Computed values

Formula & Space group & System & Theory & Remark & Result \\
\hline
isolated He⁰–B⁰ atom pair & - & lowest potential curve found, separated-atom asymptote set to zero & scalar-relativistic MP2 & not checked against measurements & interaction energy ΔE$_{int}$ at 1.2 Å 2.290 eV; interaction energy ΔE$_{int}$ at 1.3 Å 1.824 eV; interaction energy ΔE$_{int}$ at 1.4 Å 1.457 eV; interaction energy ΔE$_{int}$ at 1.5 Å 1.153 eV; interaction energy ΔE$_{int}$ at 1.6 Å 0.901 eV; interaction energy ΔE$_{int}$ at 1.8 Å 0.526 eV \\
low-density amorphous structure of InGaZnO$_4$ at 5.24 grams per cubic centimetre & - & Zn atom (bonded to 4 O; 3.65 Å from the defect) at an O vacancy holding two H (charge 0; as two H on metals; the missing O was bonded to 2 Ga and 1 Zn; nearest metals Zn at 1.7 Å, Ga at 2.0 Å, Ga at 2.7 Å, Zn at 2.8 Å and Zn at 3.5 Å) & r²SCAN & not checked against measurements; a learned potential made the glass; includes a lasting rearrangement of the glass; with the core hole its sign may differ & Zn 1s binding energy shift without final-state effects, relative to the Zn average in the defect-free film -0.80 eV; Zn 1s BE shift (initial state only, same atom, defective minus pristine) 0.07 eV \\
N on O's site in amorphous In-Ga-Zn oxide (In:Ga:Zn = 1:1:2) & - & at an O site originally bonded to Ga at 1.84 Å, Ga at 1.88 Å, Zn at 1.97 Å & r²SCAN & a learned potential made the glass; not checked against measurements, and a related check on crystals missed; the RPA puts such levels lower in energy; one site in one model; includes a lasting rearrangement of the glass & (+/−) level's depth below the conduction band minimum 0.30 eV \\
pre-reaction complex of the gas-phase protolysis IrF$_6$ + HN(CH$_3$)$_2$ → Ir(N(CH$_3$)$_2$)F$_5$ + HF & - & spin multiplicity 4 & PBE0-D3(BJ)//ωB97X-D3(BJ) & not checked against measurements; strong spin-orbit coupling is left out & enthalpy at 298 K with respect to the infinitely separated reactants -137.5 kJ mol⁻¹ \\
baddeleyite (ZrO$_2$) & - & (H$_\text{i}$ + O$_\text{i}$) complex, lowest formation energy configuration for each q & HSE06 & not checked against measurements & (+/−) level relative to the valence band maximum 2.10 eV; pressure coefficient of the energy separation from the VBM up to the (+1/-1) level 1 meV/GPa; d[E$_C$ − ε(+1/-1)]/dP -4 meV/GPa \\
gas-phase reaction BMe2(NMe2) → BMe(NMe2) + Me & - & - & CCSD(T)//PBE0-D3(BJ) & not checked against measurements & ΔH$_{diss}$(298 K) of the bond 421.8 kJ mol⁻¹ \\
wurtzite (B4) ZnO with a bare (10$\bar{1}$0) surface & - & Hf atom (in C9H24HfN3; bonded to 3 N, and to 2 O of the surface) of the adsorbed product of the step Hf(NEtMe)4 → Hf(NEtMe)3* + NEtMe*, adsorption density 0.75 nm⁻² & HSE06 ΔSCF on r2SCAN+rVV10 geometries & not checked against measurements; the product may have lower forms; less sure for a transition metal in a compound & Hf 4f7/2 binding energy shift relative to Hf bonded to 4 N in gas-phase Hf(NEtMe)4 1.07 eV \\
gas-phase reaction Si(CH3)3(N(CH3)2) + SiH(OSiH3)3 → Si(CH3)3(Si(OSiH3)3) + HN(CH3)2 & - & second reactant: a molecular model of a hydride; surface modeled: silica & ωB97X-D3(BJ) & - & Si-Si distance (new bond in the first product) 2.32 Å; Si-Si Mayer bond order (new bond in the first product) 0.89; q(Si) at the reaction center of product 1 (Hirshfeld) 0.30 e; length of the newly formed H–N bond in the second product 1.01 Å; Mayer bond order of the second product's new hydrogen–nitrogen bond 0.98 \\
YZn$_5$ & P6/mmm, No. 191 & r²SCAN geometry & r2SCAN+SOC + Boltzmann transport with a constant mean free path & not checked against measurements & Δρ$_⊥$/ρ$_0$ (orbital, averaged over three axes, Bλ = 100 T·nm) 2.3 %; Δρ$_⊥$/ρ$_0$ (orbital, averaged over three axes, Bλ = 1000 T·nm) 48 %; three-axis-averaged longitudinal orbital magnetoresistance at Bλ = 100 T·nm 1.1 %; three-axis-averaged longitudinal orbital magnetoresistance at Bλ = 1000 T·nm 19 % \\
asymmetric 33.6° grain boundary (-2 -13 5)/(-3 -3 2) (Σ33) in CsCl-type IrAl & - & - & r²SCAN & a lower structure may exist & radius of the largest sphere containing no nuclei 2.18 Å \\
bare Ru(0001) slab & - & reaction HfI4 → HfI3* + I* at a full inhibitor layer of acetylacetone (enol) (bound by Hacac → C5H7O2* + ½ H2; 2.5 per nm²), supercell area 1.57 nm², p$_{gas}$ = 10 Pa & transition-state theory on r2SCAN+rVV10 & not checked against measurements; from a constrained structure, not a true saddle; other bonds change too; the inhibitors move aside, over an unknown barrier; the product can fall back, so it assumes a further step that takes 1 s; with estimated vibrations & log10 of the net rate per site in s⁻¹ at 150 °C, ignoring competing reactions 4.0; log10 of the net rate per site in s⁻¹ at 250 °C, ignoring competing reactions 3.9; log10 of the net rate per site in s⁻¹ at 350 °C, ignoring competing reactions 3.2 \\
CH on Se's site in free-standing monolayer 2H-WSe2 & - & - & r2SCAN+rVV10 & a shallow level, mostly set by the cell's size; depends on the cell's size; such values missed their lab check & (0/−) level relative to the valence band maximum 0.43 eV; (0/−) level's depth below the conduction band minimum 1.27 eV; Fermi-level position of the 0/-1 charge-state transition, with the vacuum level as zero -4.91 eV \\